DFT (r2SCAN) run on wurtzite AlN in P63mc, interstitial Ta, charge +5 finished: on-site spring constant k_min of tantalum in the most compliant direction = 34.1 eV/Å², middle eigenvalue of the on-site force-constant matrix of Ta = 34.1 eV/Å², Ta self-force constant along the stiffest principal axis = 40.0 eV/Å²